Computed values

crystal	system	functional	remark	result
Si₀.₅Ge₀.₅(100)(2×1) with two H per dimer (one on each atom)	etch step (*Ge)(*Si)Si(OH)2 + H2O(g) → (*Ge)Si(OH)3 + *SiH (H2O breaking the Si-Si back bond; once the site has reacted with 1 H2O), at the Si that starts bonded to O at 1.64, O at 1.65, Si at 2.36 and Ge at 2.41 Å, whose 2.36 Å bond breaks, 1.22 nm² cell	rev-vdW-DF2//r²SCAN+rVV10	not checked against measurements; one random arrangement of the alloy	reactant adsorption energy (negative if bound) -0.47 eV; reaction energy from separated reactants to product -0.82 eV
2×1-reconstructed Si(001), otherwise H-terminated	reaction SiH2I2(g) → SiH2I* + I* (dissociative adsorption) at the two atoms of one dimer (bare Si and bare Si), slab model with a 2.36 nm² lateral cell	r²SCAN+rVV10	not checked against measurements	adsorption energy before reaction (negative if bound) -0.66 eV; reaction energy relative to the separated reactants -2.77 eV
silanol-terminated SiO₂(101) in the α-cristobalite structure, α_OH = 4.9 OH/nm² (single silanols only)	reaction O-HfCl3* + H2S → O-HfCl2(SH)* + HCl (co-reactant's ligand exchange; following O-H* + HfCl4 → O-HfCl3* + HCl; the grafted Hf is bonded to one O and one OH of the surface), slab model with a 1.63 nm² lateral cell	RPBE//r²SCAN+rVV10	not checked against measurements	adsorption energy before reaction (negative if bound) -0.03 eV; reaction energy from separated reactants to separated products 0.58 eV; reaction energy for the lowest-energy site found, between separated reactants and separated products 0.60 eV; E_rxn with the gaseous product still adsorbed, relative to the separated reactants 0.87 eV; desorption energy of the volatile product -0.30 eV
NH₂/NH-terminated β-Si₃N₄(0001) (6.0 NH₂/nm², 6.0 NH/nm²)	etch step (*N)SiF3 + H2(g) → *NH + SiHF3(g) (H2 breaking the last Si-N back bond; once the site has reacted with 2 HF; the site also has a dative bond), simulation box with 1.50 nm² in-plane area	RPBE//r²SCAN+rVV10	not checked against measurements; the reference surface relaxed to a lower form	reactant adsorption energy (negative if bound) 0.03 eV; reaction energy from separated reactants to separated products 0.05 eV; energy of reaction from infinitely separated reactants to surface-bound products prior to desorption 0.11 eV; E_des of the gaseous product -0.06 eV
fluorinated α-Al2O3(0001), with 15.3 bridging F per nm²	etch step *AlF3 + HCl(g) → *AlF3-Cl + H (on 1 O) (HCl splitting its H-Cl bond), 1.37 nm² cell	r²SCAN+rVV10	not checked against measurements	adsorption energy before reaction (negative if bound) -0.15 eV